Computed values

crystal & space group & functional & result \\
\hline
Y4Te3S & Cmmm & r2SCAN+rVV10 & Bader volume averaged over Y sites 16.9 Å³; Bader volume averaged over Te sites 39.9 Å³; Bader volume averaged over S sites 28.8 Å³ \\
manganese aluminum telluride (MnAlTe4) & P2/m, No. 10 & r2SCAN+rVV10 & magnitude of the Mn spin magnetic moment with spin-orbit coupling 3.50 Bohr magnetons; magnitude of the Te spin magnetic moment with spin-orbit coupling 0.12 Bohr magnetons \\
C6H24Br2N4O2 & P21/c, No. 14 & r2SCAN+rVV10 & effective hole mass parallel to b 1.6 mₑ; hole effective mass at 4 degrees from the crystallographic a direction 2.5 mₑ; hole effective mass at 4° from the c* axis 12 mₑ \\
intermetallic YPdPtZn & R3m, No. 160 & DFT (r2SCAN) & mean atomic volume 18.7 Å³ per atom \\
Sr7CaTi8O24 & Pm-3m & DFT (r2SCAN) & linear pressure coefficient of E_g 11.9 meV/GPa; computed V(dE_g/dV) -2.26 eV; inverse volume compressibility 190 GPa \\
lanthanum tungsten nitride (La4W3N10) & I4/mmm, No. 139 & DFT (r2SCAN) & spectral position of the reflectivity minimum 740 nm; reflectance at the dip 33 % \\
barium ruthenium vanadium oxide (BaRuV2O8) & P-3, No. 147 & DFT (r2SCAN) & 5p-projected electron count per Ba site in the occupied bands 5.9; 4d-projected electron count per Ru site in the occupied bands 5.7; mean energy of the filled ruthenium 4d states measured from the valence band edge -3.98 eV; 3d-projected electron count per V site in the occupied bands 3.0; mean energy of the filled vanadium 3d states measured from the valence band edge -4.60 eV; 2p-projected electron count per O site in the occupied bands 4.8 \\
calcium lanthanum cobalt phosphide (Ca3LaCo8P8) & P4/mmm, No. 123 & DFT (r2SCAN) & Bader volume averaged over Ca sites 11.9 Å³; Bader volume averaged over La sites 20.8 Å³; Bader volume averaged over Co sites 11.6 Å³; Bader volume averaged over P sites 17.6 Å³ \\